Compound & Space group & Case & Method & Remark & Result \\
\hline
InAg$_2$Au (100) & I4/mmm & d$_{slab}$ = 8.2 Å & PET-OMat-S (machine-learned potential) & - & γ$_{surf}$ 0.79 J m⁻² \\
Ti$_4$BaO$_6$ & P4/mmm & neutral Ti vacancy (5-fold site), 33-atom cell, μ$_i$ = μ$_i$(pure element) & SevenNet-0 (machine-learned potential) & - & defect formation energy 3.06 eV \\
Sn$_8$AgAu$_6$ & R-3 & As on the Sn site (6-fold site), 1 out of 16 & r2SCAN & - & density of states N(E) averaged over approximately E$_F$ ± 0.4 eV 0.383 states/eV per atom \\
Zr3PtPd2Al3 & P-62m & - & r2SCAN & - & V/N 17.7 Å3/atom \\
Rb2K2CdP2 & R-3m & (11-20) surface, 5.8 Å film & HSE06 & - & ionization potential 2.21 eV \\
Zn$_2$Ag$_2$Ca & I4/mmm & - & r2SCAN & - & unit cell dimension a 4.211 Å; lattice parameter c 11.26 Å \\
WGe$_2$ & I4/mmm & Mn on the Ge site, 1 out of 18 & PBEsol & - & substitution energy E$_{sub}$ 0.91 eV \\
Cs2IrOCl5 & Cmcm & (001) surface, 12.9 Å film & SevenNet-0 (machine-learned potential) & - & γ$_{surf}$ 0.07 J m⁻² \\
PdNi5 & P-3m1 & (10-10) surface, 6.6 Å film & vdW-DF2 & - & work function 4.88 eV \\
Cu$_5$Ru (100) & C2/m & d$_{slab}$ = 11.5 Å & HSE06 & - & density of states N(E) averaged over approximately E$_F$ ± 0.2 eV 0.274 states/eV per atom \\
Sn3TeSe3 & P21/m & (001) surface, 11.6 Å film & HSE06 & - & theoretical VBM–CBM gap 0.00 eV \\
Al$_4$CuNi$_5$ (110) & P4/mmm & d$_{slab}$ = 4.1 Å & r2SCAN & - & work function 4.77 eV \\
RuNi2Cu & P-6m2 & (11-20) surface, 5.1 Å film & PBEsol & - & theoretical VBM–CBM gap 0.00 eV \\
VTaSi (100) & P4/nmm & d$_{slab}$ = 15.8 Å & MS0 & doubtful: it includes the strain energy of another functional's geometry & γ$_{surf}$ 2.94 J m⁻² \\
ScCaSe$_2$ (10-10) & R-3m & d$_{slab}$ = 5.7 Å & r2SCAN+SOC & doubtful: it includes the strain energy of another functional's geometry & γ$_{surf}$ 1.09 J m⁻² \\
spinel Ga$_2$ZnO$_4$ & - & - & r2SCAN & - & E$_{form}$ -2.04 eV/atom \\
Cu$_3$AgNi & Cm & - & r2SCAN & - & net spin moment 0.08 μB per atom \\
MgGaNO & Pca21 & (100) surface, 5.6 Å film & HISS & - & EA 2.58 eV \\
Al$_5$WTi$_6$ (010) & Cmmm & d$_{slab}$ = 12.3 Å & PBEsol & - & density of states N(E) averaged over approximately E$_F$ ± 0.2 eV 1.058 states/eV per atom \\
Ni$_5$Cr & P-62m & - & LDA & - & net spin moment 0.00 μB per atom \\
Zr$_3$MgC$_2$ & P6$_3$/mmc & B on the C site, 1 out of 12 & MS1 & doubtful: it includes the strain energy of another functional's geometry & substitution energy E$_{sub}$ 1.04 eV \\
LuSF (11-20) & R-3m & d$_{slab}$ = 7.8 Å & PBEsol & - & γ$_{surf}$ 0.77 J m⁻² \\
TiCu2Ge & P4/mmm & neutral C interstitial, 32-atom cell, from the pure elements & r2SCAN & - & defect formation energy 0.21 eV \\
Zr$_2$Hf$_3$CN$_4$ & C2/m & Pb on the Zr site, 1 out of 6 & PBEsol & - & substitution energy E$_{sub}$ 7.17 eV \\
CoNiCu3Al5 & P4mm & (110) surface, 4.1 Å film & r2SCAN+rVV10 & - & density of states N(E) averaged over approximately E$_F$ ± 0.2 eV 0.396 states/eV per atom; largest local spin magnetic moment μ$_{spin}$ 1.343 Bohr magnetons \\
FeCo5Ge3 & P63/mcm & - & PBEsol+DMFT & - & maximum long-time d-shell magnetic moment in the paramagnetic phase 2.383 Bohr magnetons; max. instantaneous d moment 2.618 Bohr magnetons \\
ordered Cd$_{0.75}$Zn$_{0.25}$Se$_{0.75}$Te$_{0.25}$ (010) & Cm & d$_{slab}$ = 4.3 Å & PBEsol & - & EA 3.55 eV \\
aluminum chloride & - & Sn_Al center in a sheet, 1 of 8 replaced & mBEEF & - & ionization potential 6.26 eV \\
Al$_3$Cu$_8$Ru & P3m1 & neutral Cu vacancy (site 6 of 8), 36 atoms per supercell & BEEF-vdW & - & density of states N(E) averaged over approximately E$_F$ ± 0.4 eV 0.382 states/eV per atom \\
3R-InAgO$_2$ & - & Nb on the Ag site, 1 out of 7 & WC & doubtful: the moment doesn't fit the electron count, so bands are partly filled on this k-mesh & total spin magnetic moment of the cell 2.583 Bohr magnetons; largest local spin magnetic moment μ$_{spin}$ 1.812 Bohr magnetons \\
In$_6$Ti$_5$Hf (001) & Immm & d$_{slab}$ = 6.3 Å & r2SCAN & - & work function 4.13 eV \\
Cu$_4$Ag$_3$Pt & Pmm2 & - & r2SCAN & - & unit cell dimension a 3.849 Å; lattice parameter b 3.973 Å; lattice parameter c 7.423 Å \\